Simulation summary

RPBE run on C substituting for Si at the coincidence interface of Pnma NiSi(010) with Ta-terminated WC-type TaN(0001), one solute atom per 1.42 nm², matched at 5:19 surface cells, rotated by 7.4°, TaN strained by 3.5% and -3% (remark: the same calculation in r2SCAN missed its lab check; an idealized interface, with no sites tried inside the TaN; the conductor would break within itself first) finished: ΔW_sep per solute atom (Rice-Wang), solute on the TaN fracture surface, negative for embrittlement = -0.91 eV
rev-vdW-DF2 run on hydroxylated α-cristobalite SiO2(101) (single silanols, 4.9 OH/nm²), band of the antisymmetric C-H stretch of CH3 bonded to N (the lower in wavenumber of 2 such; 6 modes per cell) at the reacting site after the step Ge-O-H* + Hf(NMe2)4 → Ge-O-Hf(NMe2)3* + HNMe2 (earlier: GeCl4 binds at O-H and loses Cl as HCl, then H2O replaces the grafted group's Cl with OH, releasing HCl (three times)), 1.6 nm² surface cell (remark: not checked against measurements; the product may have lower forms) finished: infrared band strength per cell for out-of-plane polarisation = 94 km/mol
detailed balance with unit sticking on optB88-vdW//rev-vdW-DF2 run on Rh(CH2CHCH2)3 on Rh(111) (remark: the same calculation in rev-vdW-DF2 missed its lab check on binding energies) finished: log10(k_des/s⁻¹) at 200 °C = -2.1, log10(k_des/s⁻¹) at 300 °C = 1.3, log10(k_des/s⁻¹) at 400 °C = 3.7
HSE06 (partly with r2SCAN force constants) + T-matrix and Boltzmann transport run on wurtzite ZnO (P63mc), V on Zn's site, charge +1, 2 unpaired electrons, no free-carrier scattering, 1e20 defects/cm³ (remark: the same calculation in r2SCAN missed its lab check on dopants that give free carriers; the defect's scattering is probably a little low; leaves out scattering by the defect's spin or reorientation) finished: average phonon-defect scattering rate at 1.5 THz due to force-constant changes only = 0.38 ns⁻¹, average phonon-defect scattering rate at 2 THz due to force-constant changes only = 1.1 ns⁻¹, average phonon-defect scattering rate at 3 THz due to force-constant changes only = 15 ns⁻¹, average phonon-defect scattering rate at 4 THz due to force-constant changes only = 9.4 ns⁻¹
r2SCAN on r2SCAN+rVV10 geometries run on clean (0001) face of Al2O3 in the alpha phase, I atom (bonded to Ti, and to Al of the surface; I-Ti 3.14 Å, I-surface Al 2.61 Å; one of 2 alike) of intact adsorbed TiI4, surface coverage 0.73 nm⁻² (remark: partly dissociated, with a bond stretched by over 18%; at best metastable, as a reacted form is lower) finished: I Bader charge (ground state) = -0.65 e, Bader charge on I in the core-hole state, including the charge of the hole = 0.01 e, number of electrons gained by the adsorbate on core-hole formation from Bader analysis, which overestimates the charge transfer = 0.22, range (max − min) of I 3d5/2 shifts over like atoms in the initial-state approximation = 0.17 eV
RPBE//r2SCAN+rVV10 run on MgF2(110) surface, ligand transfer F* + Al(C2H5)3 → C2H5* + AlF(C2H5)2, which hands C2H5 to a top Mg atom (originally bonded to 5 F), 1.58 nm² supercell (remark: not checked against measurements) finished: adsorption energy before reaction (negative if bound) = 0.13 eV, reaction energy ΔE = E(separated products) − E(separated reactants) = 1.95 eV, reaction energy with products still adsorbed, relative to the separated reactants = 0.91 eV, energy change on desorption of the gaseous product = 1.04 eV, overall reaction energy for the lowest-energy surface structure found, separated reactants to separated products = 1.68 eV
TASK on r2SCAN+rVV10 geometries run on short-circuited capacitor of monoclinic P21/c Hf0.5Zr0.5O2 (001) between Ta-terminated TaN(111) electrodes, 8 cation planes thick, ordered alloy, clamped to the polar phase's lattice, twofold axis a along the polar phase's long axis, rock-salt TaN strained to fit the film, abrupt single-domain model (remark: not checked against measurements) finished: abs(Ez) in the film = 0.0 MV/cm
hybrid DFT (HSE06) run on freestanding 1T-ZrS2 monolayer with one Sb adatom (remark: such values missed their lab check) finished: (1-/0) CTL above the VBM = 1.88 eV, (1-/0) CTL below the CBM = 0.17 eV, ε(0/-1) vs. vacuum = -5.23 eV
optB88-vdW on rev-vdW-DF2 geometries run on pristine (10-10) face of AlN, ordered monolayer of the sulfonic acid C18H38O3S (R-SO3H → RSO3* + H*, R = octadecyl, H* on a surface anion) (remark: this kind of calculation missed its lab check) finished: energetically most favorable coverage on a per-molecule basis (out of 2.59, 3.24 and 4.32) = 3.24 molecules/nm²
binary-encounter-Bethe (BEB) theory on G0W0 levels//ωB97X-D3(BJ) run on gaseous GaHFCl, name: chlorofluorohydridogallium (remark: this method missed its lab check) finished: peak electron-impact total ionization cross section (TICS) = 7.42 Å²
PBEsol on HSE06 geometries run on monoclinic HfO2, pair made of La on the Hf site and Sn on the Hf site, charge 0, spin 1/2, about C1 symmetry, nucleus: Sn with 6 O at 2.00 to 2.13 Å, part of the defect, 2.79 Å from the atom with the most spin finished: spin density integrated over the atom's Voronoi cell = -0.003 electrons
CCSD(T)//ωB97X-D3(BJ) run on the gas-phase ion-pair formation e⁻ + InMe2Ph → InMe2⁺ + Ph⁻ + e⁻ (remark: not checked against measurements) finished: thermochemical threshold Eth(0 K) = 8.00 eV